Calculated properties

We ran r2SCAN meta-GGA on Si: silicon with 1 C and 2 Si added, structure dfbdc1 and found that its energy from the start is -4.41 eV.
We ran PBEsol on C: diamond with 3 C removed, in charge state −1, structure 33055c and found that its energy from the start is -1.66 eV.
We ran PBEsol on MoTe2: monolayer MoTe2 with 3 Mo added, structure 727939 and found that its energy from the start is -1.43 eV.
We ran r2SCAN meta-GGA on SiO2: α-quartz with 2 N, 1 P and 1 H added, and 1 O and 1 Si removed, in charge state +1, structure fe668b and found that its energy from the start is -3.28 eV.
We ran PBEsol on Ge: germanium with 1 B, 1 C and 1 H added, and 2 Ge removed, structure 39d36a and found that its energy from the start is -0.02 eV.
We ran PBEsol on In2O3: In2O3 with 1 Al, 1 N and 2 H added, and 1 In removed, in charge state −1, structure df05c9 and found that its energy from the start is -4.13 eV.
We ran PBEsol on InP: InP with 1 Mg, 1 P and 1 Zn added, and 2 In removed, in charge state −1, structure ef63aa and found that its energy from the start is 0.45 eV.
We ran r2SCAN meta-GGA on InAs: the InAs(110) surface with 1 O and 1 Si added, structure d26f99 and found that its energy from the start is -0.69 eV.
When Al2O3: α-Al2O3 with 1 Hf added, and 1 Al and 2 O removed, in charge state +1, structure 85e2d2 is calculated with PBEsol, the energy from the start is -0.15 eV.
When MoS2: monolayer MoS2 with 1 C and 1 H added, and 3 S removed, structure 54aade is calculated with PBEsol, the energy from the start is 0.09 eV.
We ran r2SCAN meta-GGA on AlN: AlN with 1 C, 1 Sc and 3 H added, and 1 Al removed, structure 70b07b and found that its energy from the start is -0.59 eV.
We ran PBEsol on Cu: the Cu(111) surface with 2 Cu and 1 Si added, structure d3d9a1 and found that its energy from the start is -0.24 eV.